Task: estimate the DFT (LDA) result for Mn3Co4Si [I4/mmm].
Answer: density of states within about 0.2 eV of the Fermi level 0.632 states/eV per atom, spin polarisation near the Fermi level 75.93 % and largest spin moment on one atom 2.594 μB

Q: What does rVV10 give for Cu2ZrS3 [P21/m]?
A: The theoretical band gap is 0.52 eV.

Q: What does DFT (LDA) give for bcc iron (all spins aligned parallel)?
A: The net magnetic moment is 2.02 μB/atom.
Experiment gives Fe (Im-3m) a saturation moment per atom of 2.22 μB (ground state).

Q: What does HSE06@PBE give for AgBiS2 [R-3m]?
A: The theoretical smallest direct gap is 1.772 eV.

Q: What does HSEsol give for MgZnGaAl2 [I4mm]?
A: The theoretical band gap is 0.00 eV.

Task: estimate the SG4 result for Li2CdGeSe2Te2 [Fmm2] (remark: doubtful).
Answer: hole mass (harmonic mean over directions) 0.712 m_e

Q: What does DFT-PBEsol give for ZnInSbSe [R3m]?
A: The density of states within about 0.2 eV of the Fermi level is 0.052 states/eV per atom, the shear modulus (Hill average) is 19.93 GPa, the Young's modulus (Hill average) is 52.41 GPa, the elastic constant C11 is 73.82 GPa, the elastic constant C12 is 33.08 GPa and the elastic constant C13 is 30.46 GPa.

Task: estimate the HSEsol result for K2In2S3Te [C2].
Answer: theoretical band gap 2.68 eV

Q: What does MACE-MPA-0 (machine-learned potential) give for Cu3Ag [Pmmn]?
A: The shear modulus (Hill average) is 32.66 GPa, the Young's modulus (Hill average) is 89.46 GPa, the Poisson's ratio (Hill average) is 0.370, the longitudinal speed of sound in a polycrystal is 4.163 km/s, the transverse speed of sound in a polycrystal is 1.893 km/s and the elastic Debye temperature is 266.2 K.

Q: What does MACE-MPA-0 (machine-learned potential) give for Ti4CoAu3 [P4/mmm]?
A: The elastic constant C44 is 49.94 GPa, the Poisson's ratio (Hill average) is 0.387, the longitudinal speed of sound in a polycrystal is 4.033 km/s, the transverse speed of sound in a polycrystal is 1.732 km/s and the elastic Debye temperature is 230.8 K.

Task: estimate the PET-OMAD-S (machine-learned potential) result for Ti5Ru6 [Immm] (under biaxial strain of -1% in the (100) plane).
Answer: energy relative to the unstrained cell 2.989 meV/atom and mean in-plane stress, positive in tension -3.543 GPa

Q: What does BEEF-vdW give for TaMnAu6 [C2/m]?
A: The net magnetic moment is 0.54 μB/atom.